compound & symmetry & system & method & remark & result \\
\hline
CdPbSeTe(11$\bar{2}$0) surface & #160 & slab thickness = 4.3 Å & DFT-HSE06 & - & conduction band minimum below the vacuum level 3.16 eV \\
Ca$_6$As$_3$Br$_2$Cl & #157 & - & DFT-PBE & doubtful & orientationally averaged effective hole mass (harmonic average) 1.032 m₀ \\
Ga2AlSb3 & Imm2 & (100) surface, 8.7 Å film & PBE+D3(BJ) & doubtful: it includes the strain energy of another functional's geometry & γ$_{surf}$ 0.70 J/m² \\
GaAl$_2$In$_2$Y$_3$N$_8$ & #8 & neutral antisite yttrium on the indium sublattice (site 2 of 2), 32-atom cell, chemical potentials of the pure elements & PET-OMat-S (machine-learned potential) & - & E$_{form}$ -3.97 eV \\
GeSi$_2$O$_6$ & #5 & gallium at the silicon position, on 1 of 8 sublattice sites & RPBE & - & net spin magnetization integrated over the cell 0.999 Bohr magnetons; largest atomic spin magnetic moment 0.153 Bohr magnetons \\
Bi$_2$Te$_2$Se & #166 & antimony at the selenium position, with 14.3% antimony and -1% equibiaxial strain parallel to (0001) in the ordered crystal's frame & PBE+D3(BJ) & doubtful & lattice constant c 29.94 Å \\
MnP-type NiSi & Pnma & (100) surface, 10.3 Å film & DFT-PBE & - & electronic DOS in a window of about ±0.2 eV centered on the Fermi energy 0.386 states/eV per atom \\
Sr$_2$K$_5$Sb$_3$ & #139 & - & DFT-r2SCAN & - & atomic volume 41.8 Å³ per atom \\
Ge4InBiSb2Te10 & Pm & - & DFT-PBE & - & density 5.962 g/cm^3; average nearest-neighbor distance 2.827 Å; a-axis length 9.815 Å; lattice parameter b 6.130 Å; lattice constant c 9.890 Å; cell angle beta (conventional cell) 92.83 ° \\
Au(001) surface & #229 & slab thickness = 8.3 Å & revPBE & - & electronic DOS in a window of about ±0.2 eV centered on the Fermi energy 0.309 states/eV per atom \\
B2 RuAl & Pm-3m & (110) surface, 8.4 Å film & DFT-r2SCAN & - & γ$_{surf}$ 2.44 J/m² \\
ScInGaN3 & P3m1 & Zn substituting for Ga, 1 in 4 & DFT-HSE06 & doubtful & net spin magnetization integrated over the cell 0.999 Bohr magnetons \\
Pt2Si3 & P63/mmc & (0001) surface, 12.1 Å film & DFT-PBE & - & γ$_{surf}$ 1.10 J/m² \\
MgCa$_2$Li & #225 & copper at the lithium position, on 1 of 8 sublattice sites & DFT-PBE & - & a-axis length 7.903 Å; mean dopant–neighbour distance over the 8 closest atoms 3.269 Å; volume change per atom -1.884 % \\
Ru$_2$B$_3$ & #194 & carbon at the boron position (3-fold site), doped with 16.7% carbon & DFT (LDA) & - & electronic DOS in a window of about ±0.4 eV centered on the Fermi energy 0.475 states/eV per atom \\
Co2GaAs & P21 & (001) surface, 9.4 Å film & DFT-PBE & - & average nearest-neighbor distance 2.347 Å; film thickness (nucleus to nucleus) 7.970 Å; minimum distance between any two atoms 2.306 Å \\
FeCl$_2$ & #166 & 2D sheet, 2L & DFT (LDA) & - & electronic DOS in a window of about ±0.2 eV centered on the Fermi energy 0.834 states/eV per atom; DOS spin polarization near E$_F$ -100 %; largest atomic spin magnetic moment 3.482 Bohr magnetons \\
HfZrTi2O8 & Pm & - & DFT-PBEsol & - & θ$_D$^el 314.8 K \\
Pd$_8$Ba$_4$P$_3$NSb$_4$ & #107 & - & PET-OMat-S (machine-learned potential) & doubtful: it relaxed to a cell whose proportions differ from the given one's by over 8% & ω$_{max}$(Γ) of the simulation cell 272.0 cm-1; mixing enthalpy with respect to P4mm BaPd$_2$PSb and P4mm BaPd$_2$NSb 13.20 meV atom⁻¹ \\
Ga$_2$TeSe(11$\bar{2}$0) surface & #166 & slab thickness = 4.0 Å & PBE+D3(BJ) & doubtful: it includes the strain energy of another functional's geometry & γ$_{surf}$ 0.41 J/m² \\
TaLiO$_3$ & #12 & - & revPBE & - & orientationally averaged effective hole mass (harmonic average) 1.769 m₀ \\
CrFeTe2 & Imm2 & (010) surface, 17.1 Å film & DFT-PBE & - & average nearest-neighbor distance 2.634 Å; film thickness (nucleus to nucleus) 17.08 Å; minimum distance between any two atoms 2.382 Å \\
Al2NP & R3m & (11-20) surface, 8.6 Å film & PBE+D3 & - & E$_{vac}$ − E$_{VBM}$ 4.97 eV \\
Al$_2$GeSiO$_7$(010) surface & #8 & slab thickness = 11.8 Å & DFT-PBE & doubtful: it includes the strain energy of another functional's geometry & γ$_{surf}$ 1.68 J/m² \\